Calculated properties

Crystal	Space group	Case	Theory	Substitution energy [eV]
Sc2InGa3N6	Pm	Sn substituting for Ga (site 3 of 3), 1 in 6	PBEsol	1.27